We ran r2SCAN on a Cd substitutional on Ag (Cd_Ag) (next to 12 Ag) in NiAg7 (Fm-3m) (substitution level 1/28) and found that its density of states N(E) averaged over approximately EF ± 0.4 eV is 0.343 states/eV per atom.